DFT results

| compound | space group | system | theory | remark | result |
|---|---|---|---|---|---|
| zincblende indium(III) phosphide | - | point defect O_{P}, q = -1, without phonon-carrier scattering | HSE06 (partly with r²SCAN force constants) + T-matrix and Boltzmann transport | the same calculation in r2SCAN missed its lab check on dopants that give free carriers; the defect's scattering is probably a little low; from a small supercell, whose images affect the defect strongly | defect density required to reduce the lattice thermal conductivity by 10% at room temperature 3e+18 cm⁻³; defect density required to reduce the lattice thermal conductivity by 50% at room temperature 5.8e+19 cm⁻³ |
| net reaction MoO₂Br₂(gas) + 3 CH₃CH₂OH(gas) → Mo(solid) + 3 CH₃CHO(gas) + 2 HBr(gas) + 2 H₂O(gas) | - | - | RPBE//rev-vdW-DF2 | this method missed its lab check, putting depositions too far uphill | reaction energy (electronic) 3.20 eV; Δ_rG at 200 °C, p_i = 1 bar for every gas 0.66 eV; Δ_rG at 300 °C, p_i = 1 bar for every gas 0.22 eV; Δ_rG at 400 °C, p_i = 1 bar for every gas -0.22 eV |
| low-density a-InGaZnO₄ (ρ = 5.24 g/cm³) | - | Ga atom (bonded to 4 O at 1.82 to 1.87 Å) (the 2nd highest in coupling of 3 such), no defects, quench #4 | HSE06 on r²SCAN geometries | such values missed their lab check; a learned potential made the glass | ⁷¹Ga quadrupole coupling C_Q (eQV_zz/h) 14.4 MHz |
| α-cristobalite SiO2(101) with 4.9 single silanols per nm² | - | gain peak (mostly the rock of CH3 bonded to N) in the infrared difference spectrum (after less before, reacting groups only, field normal to the surface, 20 cm-1 line width) of the step O-H* + Hf(NEtMe)4 → O-Hf(NEtMe)3* + HNEtMe, 1.6 nm² cell | r²SCAN+rVV10 | such values missed their lab check in r2SCAN+rVV10; the product may have lower forms | wave number (harmonic) 1120 cm⁻¹ |
| c-elemental silicon | - | point defect Beᵢ, overall spin moment 0 μB when the defect charge is +2, 1 μB when it is +1 | DD-r²SCAN | such values missed their lab check | lattice relaxation energy in charge state +2, starting from the relaxed structure of charge state +1 0.11 eV; lattice relaxation energy in charge state +1, starting from the relaxed structure of charge state +2 0.04 eV |
| amorphous In-Ga oxide (In:Ga = 1:1) | - | Ga atom (bonded to 4 O; 3.52 Å from the defect) at interstitial H (charge +1; as a hydroxyl; nearest metals In at 2.6 Å, Ga at 2.8 Å, In at 2.8 Å, Ga at 3.0 Å and Ga at 3.0 Å) | r²SCAN | such values missed their lab check; a learned potential made the glass | ⁷¹Ga quadrupole coupling C_Q (eQV_zz/h) 18.2 MHz; asymmetry parameter η of the electric field gradient tensor 0.52 |
| hydroxylated α-Al2O3(0001), with 15.3 bridging OH per nm² | - | Hf atom (bonded to 4 O, and to O of the surface) of intact adsorbed Hf(OiPr)4, coverage 0.73 per nm² | r²SCAN on r²SCAN+rVV10 geometries | - | ground-state partial charge on Hf from Bader analysis 2.60 e; Bader charge of Hf with the core hole (hole charge included) 2.73 e; adsorbate's uptake of Bader electrons in response to core ionisation (overstates the charge transfer) 0.17 |
| diamond (carbon) | - | point defect F_{C}, overall spin moment 0 μB when the defect charge is +1, 1 μB when it is 0 | HISS | this method missed its lab check | trap level E_t − E_v (+/0) 1.33 eV; trap depth E_c − E_t (+/0) 4.69 eV |
| reaction Ru(C2H5)Cp(CO)2* → Ru(C2H5)Cp(CO)* + CO* on Ru(0001) precovered with 10.1 H per nm² | - | 1.59 nm² surface supercell | rev-vdW-DF2 | the search may have missed a lower arrangement of the layer | stretched Ru-C bond length in the TS geometry (bond breaking) 2.48 angstrom; TS imaginary mode frequency with a frozen slab (absolute value) 119 cm⁻¹; Bader charge on the adsorbate in the transition state (net) -0.59 e; ZPE correction to the forward barrier -0.01 eV |
| gas-phase dissociative ionization e⁻ + IrCp(NH3) → IrCp⁺ + NH3 + 2 e⁻ | - | - | r²SCAN-D4//ωB97X-D3(BJ) | not checked against measurements | thermochemical threshold E_th(0 K) 8.20 eV |
| an isolated pair of neutral O and Nb atoms | - | lowest electronic state found, head-on collision, by centre-of-mass energy | scalar-relativistic CCSD(T) | not checked against measurements | distance of closest approach r_0 at E = 1000 eV 0.4349 angstrom |
| Zr₃Ga₅ | Cmcm | r2SCAN-relaxed structure, b < a < c | LAK | - | ρ₀λ product along a (constant mean free path approximation) 24.8 ×10⁻¹⁶ Ω m²; resistivity–mean free path product for transport along b, constant-λ approximation 24.9 ×10⁻¹⁶ Ω m²; (ρ₀λ)_c, constant mean free path 19.9 ×10⁻¹⁶ Ω m²; constant-mean-free-path ρλ (harmonic mean over the three principal axes) 22.9 ×10⁻¹⁶ Ω m² |
| aqueous-phase [Ru(C₂H₂O₂S)(H₂O)₄]+ | - | octahedral, doublet, ligand bound by 1 carboxyl O and 1 thiol S; ligand, in any protonation state: thioglycolate | B3LYP-D4/C-PCM with no outer waters | - | Ru–O coordination distance for the bound carboxyl group 2.037 angstrom; bond length from Ru to the ligand's thiol S 2.223 Å; shortest ruthenium–water bond length 2.089 angstrom; greatest ruthenium–oxygen bond length to an aqua ligand 2.195 angstrom |
| LaGaBi₂ | P6/mmm | r2SCAN-relaxed structure | HSE06 + Boltzmann transport with a constant mean free path | the same calculation in r2SCAN missed its lab check; without dispersion, so weakly bound layers or chains may lie too far apart; so anisotropic that a polycrystal's value can lie far from the mean | apparent charge-carrier density from the modulus of the mean Hall constant at 295 K 0.604 ×10²² cm⁻³; carrier Hall mobility normalised to a mean free path of 1 nm at 295 K 3.14 cm²/(V s) |
| the gas-phase reaction CH2F2 → CH2F + F | - | - | PBE0-D3(BJ) | - | initial-state C-F bond length for the ligand that is lost 1.352 angstrom; Σ(Wiberg-Mayer bond orders) to the leaving ligand 0.90; reciprocal of the compliance constant of the bond that breaks 547 N/m; Bader fragment charge of the leaving ligand before dissociation -0.66 e; D_e to unrelaxed fragments 518 kJ mol⁻¹ |
| Pt₆Si₅ | P2₁/m | - | rev-vdW-DF2 | - | heat of formation -0.65 eV per atom |